{"formula": "(0001) surface of β-Si3N4 covered by 6.0 NH2 and 6.0 NH per nm²", "case": "reaction N-SiH2Cl* + NH3 → N-SiH2(NH2)* + HCl (co-reactant's ligand exchange; following N-H* + SiH2Cl2 → N-SiH2Cl* + HCl; the grafted Si is bonded to one NH of the surface), 1.50 nm² cell", "xc": "ωB97M-V//r²SCAN+rVV10 with a CCSD(T) cluster correction", "remark": "not checked against measurements", "reactant adsorption energy (negative if bound) [eV]": -0.28, "energy change on going from the separated reactants to the separated products [eV]": 0.56, "pre-desorption reaction energy, from separated reactants to adsorbed products [eV]": 0.15, "energy needed to release the adsorbed product into the gas phase [eV]": 0.41}
{"formula": "α-cristobalite SiO2(101) with 4.9 single silanols per nm²", "case": "reaction O-TaCl4* + GeH4 → O-TaHCl3* + GeH3Cl (ligand swap with a co-reactant; following O-H* + TaCl5 → O-TaCl4* + HCl; the grafted Ta is bonded to one O and one OH of the surface), 1.63 nm² cell", "xc": "ωB97M-V//r²SCAN+rVV10", "remark": "not checked against measurements", "reactant adsorption energy (negative if bound) [eV]": -0.31, "energy change on going from the separated reactants to the separated products [eV]": 0.83, "overall reaction energy at the best site found, separated reactants to separated products [eV]": 0.67, "pre-desorption reaction energy, from separated reactants to adsorbed products [eV]": 0.32, "energy needed to release the adsorbed product into the gas phase [eV]": 0.51}
{"formula": "clean MgO(100)", "case": "ligand transfer O* + SOCl2 → O-SOCl* + Cl*, which hands Cl to a top Mg atom (originally bonded to 5 O), 1.41 nm² cell", "xc": "rev-vdW-DF2//r²SCAN+rVV10", "remark": "not checked against measurements", "reactant adsorption energy before reaction (negative means binding) [eV]": -1.55, "best-site reaction energy, ΔEr, with the separated reactants as the zero of energy [eV]": -1.15}
{"formula": "AlN(10-10), with one NH2 on each top Al and one H on each top N", "case": "reaction N-AlMe(OiPr)* + N → N-AlMe(OCMe2)* + NH (hydrogen abstraction by a radical; following N-H* + AlMe2(OiPr) → N-AlMe(OiPr)* + CH4; the grafted Al is bonded to one N and one NH2 of the surface), 0.93 nm² cell", "xc": "RPBE//r²SCAN+rVV10", "remark": "not checked against measurements; no other adsorption site was searched", "E_ads before reaction (negative = bound) [eV]": 0.02}
{"formula": "4H-SiC(000-1) with bilayer-height steps and H termination away from the reaction site", "case": "reaction CH3Cl(g) → CH3* + Cl* (dissociative adsorption; CH3 goes to the Si atom and Cl to the C atom) at an atom of a step's edge and the lower terrace's nearest (bare Si and bare C), 2.62 nm² cell", "xc": "HSE06-D3(BJ)//r²SCAN+rVV10", "remark": "not checked against measurements", "reactant adsorption energy (negative if bound) [eV]": -0.90, "product energy referenced to the separated reactants [eV]": -2.84, "E(product, best site found) − E(separated reactants) [eV]": -4.04}
{"formula": "Si0.5Ge0.5(100)-(2×1) surface, each dimer atom capped by one H", "case": "etch step H2O2(g) → H2O (near the surface, with no covalent bond to it) + O (on its neighbour Si and the site's own Ge), with the surface's Si-Ge (the named bond) parted (the first reaction of H2O2 near the Ge-Si dimer bond of (*Ge)2(*SiH)GeH), 1.22 nm² cell", "xc": "HSE06-D3(BJ)//r²SCAN+rVV10", "remark": "not checked against measurements; one random arrangement of the alloy", "reactant adsorption energy before reaction (negative means binding) [eV]": -0.22, "energy of reaction, separated reactants to product [eV]": -4.62}
{"formula": "Si(100)-(2×1) passivated with one Cl per dimer atom (two per dimer)", "case": "etch step (*Si)2(*SiCl)Si• + SF4(g) → (*Si)2(*SiCl)SiF + SF3(g) (the dangling bond taking F from SF4), 1.18 nm² cell", "xc": "HSE06-D3(BJ)//r²SCAN+rVV10 with a CCSD(T) cluster correction", "remark": "not checked against measurements", "reactant adsorption energy before reaction (negative means binding) [eV]": 0.00, "energy change of reaction, separated reactants to products after desorption [eV]": -1.62, "energy of the adsorbed product state with respect to the separated reactants [eV]": -1.84, "energy of the desorbed gaseous product relative to its adsorbed state [eV]": 0.22}
{"formula": "clean Ge(001)-2×1", "case": "reaction SiH4(g) → SiH3* + H* (dissociative adsorption) at the two atoms of one dimer (bare Ge and bare Ge), 2.56 nm² cell", "xc": "r²SCAN+rVV10", "remark": "not checked against measurements", "reactant adsorption energy (negative if bound) [eV]": -0.37, "product energy referenced to the separated reactants [eV]": -1.54}
{"formula": "clean 2×1-reconstructed Si(001) surface with one As impurity just beneath the reaction site", "case": "reaction SiH4(g) → SiH3* + H* (dissociative adsorption) at the two atoms of one dimer (bare Si and bare Si), 2.36 nm² cell", "xc": "HSE06-D3(BJ)//r²SCAN+rVV10", "remark": "not checked against measurements; its electronic state is in doubt", "reactant adsorption energy (negative if bound) [eV]": -0.48, "product energy referenced to the separated reactants [eV]": -2.10}
{"formula": "hydroxylated (0001) surface of α-Al2O3 with a bridging OH density of 15.3 nm⁻²", "case": "reaction O-H* + Hf(NEt2)4 → O-Hf(NEt2)3* + HNEt2 (first ligand exchange), 1.37 nm² cell", "xc": "r²SCAN+rVV10", "remark": "not checked against measurements", "reactant adsorption energy (negative if bound) [eV]": -1.21, "overall reaction energy at the best site found, separated reactants to separated products [eV]": -1.99, "pre-desorption reaction energy, from separated reactants to adsorbed products [eV]": -0.52}
{"formula": "GaN(0001), with OH on three in four of the top Ga atoms and H2O on the rest", "case": "reaction O-H* + SiMe3(NMe2) → O-SiMe3* + HNMe2 (first ligand exchange), 1.05 nm² cell", "xc": "HSE06-D3(BJ)//r²SCAN+rVV10", "remark": "not checked against measurements; the polar slab has an unscreened field", "reactant adsorption energy (negative if bound) [eV]": -0.66, "energy change on going from the separated reactants to the separated products [eV]": -0.66, "pre-desorption reaction energy, from separated reactants to adsorbed products [eV]": -0.97, "energy needed to release the adsorbed product into the gas phase [eV]": 0.32}
{"formula": "a-HfO2 with 6.7 F/nm²", "case": "etch step *HfF4 + HCl(g) → *HfF4-Cl + H (on 1 O) (HCl splitting its H-Cl bond), at a site where one Hf atom starts bonded to O at 1.96, O at 2.03, O at 2.03, F at 2.16, F at 2.18, F at 2.25, F at 2.43 Å, 1.19 nm² cell", "xc": "r²SCAN+rVV10", "remark": "not checked against measurements; one patch of a glass that a learned potential made; one site of one small amorphous model; the surface is metastable, as it has a lower form", "reactant adsorption energy before reaction (negative means binding) [eV]": -0.71}